Computed values

Si4O5N2/Si(001), Si dangling bond (backed by three Si, a centre of the Pb family) with added H near the interface, 0.9 Å deep in Si, measured from interface 1; DFT-HSE06 (remark: one site in one model; a lower structure may be missing; this method missed its lab check); binding energy (positive = bound) relative to interstitial H located 5.5 Å into the Si, with the Fermi level at the Si valence band maximum 1.64 eV; binding energy relative to interstitial H at a depth of 5.5 Å in the Si (positive if bound) with the Fermi level at Si midgap 2.20 eV; binding energy with respect to the hydrogen interstitial 5.5 Å deep in the silicon (positive when bound) for a Fermi level at the silicon conduction band edge 2.13 eV